Simulation summary

With DFT (LDA), we obtain for N on the S site (NS) (next to 1 Cu and 3 Ti) in rhombohedral Cu2Ti3CrS8 (R-3m) (1 out of 16) (remark: not the ground state; doubtful: it includes the strain energy of another functional's geometry) a substitution energy of 0.03 eV. With DFT-r2SCAN, we obtain for Sb on the Ru site (SbRu) in C54 RuAl2 (1 out of 8) a substitution energy of 6.19 eV. With DFT-r2SCAN, we obtain for Zn on the Al site (ZnAl) (site 1 of 2) in orthorhombic In2Ga2Al3Sb7 (Imm2) (1 out of 6) a substitution energy of 0.60 eV. Calculations on C on the N site (CN) (next to 1 In and 5 Sc) in monoclinic Sc4InGaN6 (Pm) (1 out of 12) with DFT-HSE06 (remark: doubtful: it includes the strain energy of another functional's geometry) yield a substitution energy of 4.29 eV. Calculations on Cu on the Mg site (CuMg) in tetragonal K2Mg2AsBi (P4mm) (1 out of 8) with DFT-r2SCAN yield a substitution energy of 1.91 eV. Calculations on Cl on the Te site (ClTe) in tetragonal ScPd5Te (P4/mmm) (1 out of 4) with PET-OMat-S (machine-learned potential) yield a substitution energy of 1.20 eV. With DFT-PBEsol, we obtain for In substituting for Si in Nb4SiC2 (Cmcm) (1 in 6) a substitution energy of 2.30 eV. Calculations on Cd on the Ga site (CdGa) (site 2 of 5) in trigonal Ga5AlAsSb5 (P3m1) (1 out of 15) with DFT (LDA) (remark: doubtful: it includes the strain energy of another functional's geometry) yield a substitution energy of 0.76 eV.